First-principles data

AgCuIn (space group P3m1)
functional: MACE-MPA-0 (machine-learned potential)
C11: 130.7 GPa
C12: 74.50 GPa
C13: 50.24 GPa
C33: 106.3 GPa
C44: 8.84 GPa